a-InGaZnO₄ obtained at a quenching rate of 270 K ps⁻¹, Ga atom (bonded to 5 O; 3.43 Å from the defect) at interstitial H (charge -1; as a hydroxyl; nearest metals Zn at 2.4 Å, Ga at 2.4 Å, Ga at 2.8 Å, Ga at 3.4 Å and Ga at 3.6 Å) by DFT (r2SCAN) (remark: not checked against measurements; a learned potential made the glass; metals trap two of the electrons, and in HSE06 such forms are almost never as stable as charge +1; includes a lasting rearrangement of the glass; without the cell's charged background, about 0.2 eV higher per unit of positive charge; with the core hole its sign may differ) -> ΔEB(Ga 1s, initial state) with respect to the pristine-film Ga average -0.32 eV, initial-state chemical shift of the Ga 1s XPS binding energy from the same atom's defect-free value -0.06 eV